DFT results

## PbCoAg2 (space group Fm-3m, #225)
PET-OMat-S (machine-learned potential) results
remark: not the ground state
softest optical mode frequency at q = 0 (negative if unstable): 79.87 cm⁻¹

## titania-II, -1.5% [001] uniaxial strain, lateral dimensions fixed
rigid-ion Morse (force field) results
softest optical mode frequency at q = 0 (negative if unstable): 224.9 cm⁻¹